Calculated properties

rev-vdW-DF2 gives sulfur interstitial in the subsurface region of NbSi2(10-12) (Si-terminated) (S in its lowest-energy position at 2.15–4.3 Å depth, 1.0 atoms nm⁻²) (remark: metastable, as a structure with a displaced host atom lies over 1 eV lower) a maximal displacement magnitude among host atoms of 0.83 Å and a host-lattice strain energy of 3.97 eV.
rev-vdW-DF2 predicts that the phosphorus atom adsorbed on the (111) surface of palladium (1.7 phosphorus atoms per square nanometre, energetically most favourable site) has a maximal displacement magnitude among host atoms of 0.08 Å and a host-lattice strain energy of 0.08 eV.
rev-vdW-DF2 gives the F adsorbate on a stepped Ir(211) slab (7 F adatoms per cell (9.6 nm⁻²), the most weakly bound one in its preferred site while the rest remain adsorbed) a maximal host-lattice displacement u_max produced jointly by all F atoms in the cell of 0.19 Å and a substrate distortion energy E_dist per cell from all fluorine atoms combined of 0.66 eV.
rev-vdW-DF2 predicts that the transition state for diffusion of H into the Si-terminated MnP-type RhSi(011) surface (axes b < a < c, the most weakly bound atom of an adsorbed layer of 10.1 H atoms/nm² (8 per cell), with the others left on the surface, between its most stable site up to 2.15 Å deep and that 2.15 to 4.3 Å deep) has a maximal host-lattice displacement u_max produced jointly by all H atoms in the cell of 0.30 Å and a substrate distortion energy E_dist per cell from all hydrogen atoms combined of 1.00 eV.
rev-vdW-DF2 gives atomic H on the Ti(0001) surface (1.9 H atoms/nm², most stable site) (remark: magnetic, but relaxed without spin) a maximal displacement magnitude among host atoms of 0.07 Å and a host-lattice strain energy of 0.03 eV.
rev-vdW-DF2 gives the saddle point for N migration into the Si-terminated (021) surface of ZrSi2 (axes c < a < b, the most weakly bound atom of an adsorbed layer of 4.9 N atoms/nm² (3 per cell), with the others left on the surface, between its most stable site on the surface and that up to 2.58 Å deep) (remark: the highest saddle may be that of a move along the surface) a maximal host-lattice displacement u_max produced jointly by all N atoms in the cell of 0.33 Å and a substrate distortion energy E_dist per cell from all nitrogen atoms combined of 1.38 eV.
rev-vdW-DF2 predicts that atomic N on the Si/Ti-terminated C54-TiSi2(131) surface (axes a < b < c, the most weakly bound atom of an adsorbed layer of 9.5 N atoms/nm² (7 per cell), with the others left on the surface, most stable site) (remark: the layer reconstructs the surface, and other reconstructions may be lower) has a maximal host-lattice displacement u_max produced jointly by all N atoms in the cell of 1.24 Å and a substrate distortion energy E_dist per cell from all nitrogen atoms combined of 3.03 eV.
rev-vdW-DF2 gives the transition state for diffusion of H into the Mo(111) surface (the most weakly bound atom of an adsorbed layer of 15.5 H atoms/nm² (8 per cell), with the others left on the surface, between its most stable site up to 2.15 Å deep and that 2.15 to 4.3 Å deep) (remark: the saddle leads to a state with another adatom moved) a maximal host-lattice displacement u_max produced jointly by all H atoms in the cell of 0.21 Å and a substrate distortion energy E_dist per cell from all hydrogen atoms combined of 0.72 eV.